Mg4LaSi3 (P4/mmm), on the lattice of Mg4LaGa3 by r²SCAN → basal-plane ρe-ph at 300 K 58.10 μΩ cm, phonon resistivity ρph parallel to c at T = 300 K 26.73 μΩ cm, λe-ph 0.326, mean free path of electrons at 300 K 7.609 nm
Pd3Cu (I4/mmm) by GGA-PBEsol → basal-plane ρe-ph at 300 K 11.79 μΩ cm, phonon resistivity ρph parallel to c at T = 300 K 22.61 μΩ cm, λe-ph 0.346, mean free path of electrons at 300 K 9.932 nm
Hf2Ti2CN3 (P-3m1), on the lattice of Hf2Zr2CN3 by r²SCAN → basal-plane ρe-ph at 300 K 91.54 μΩ cm, phonon resistivity ρph parallel to c at T = 300 K 36.41 μΩ cm, λe-ph 0.844, mean free path of electrons at 300 K 2.630 nm
Sr2ZnAl7 (P-4m2) by r²SCAN → basal-plane ρe-ph at 300 K 13.45 μΩ cm, λe-ph 0.279, mean free path of electrons at 300 K 13.64 nm
hexagonal Mg-Ag compound MgAg5 (P-62m) by GGA-PBEsol → basal-plane ρe-ph at 300 K 3.191 μΩ cm, phonon resistivity ρph parallel to c at T = 300 K 2.768 μΩ cm, λe-ph 0.175, mean free path of electrons at 300 K 32.97 nm
tetragonal hafnium tungsten boride Hf2WB2 (P4/mbm), using the Ta2WB2 cell parameters by r²SCAN → basal-plane ρe-ph at 300 K 15.49 μΩ cm, phonon resistivity ρph parallel to c at T = 300 K 6.944 μΩ cm, λe-ph 0.320, mean free path of electrons at 300 K 10.28 nm
tetragonal lanthanum tin oxide LaSnO (P4/nmm) by r²SCAN (remark: doubtful) → basal-plane ρe-ph at 300 K 43.42 μΩ cm, phonon resistivity ρph parallel to c at T = 300 K 265.5 μΩ cm, λe-ph 0.789, mean free path of electrons at 300 K 5.044 nm
hexagonal TaZrCN (P6_3mc), using the TaNbCN cell parameters by r²SCAN → basal-plane ρe-ph at 300 K 19.65 μΩ cm, phonon resistivity ρph parallel to c at T = 300 K 60.37 μΩ cm, λe-ph 0.428, mean free path of electrons at 300 K 7.420 nm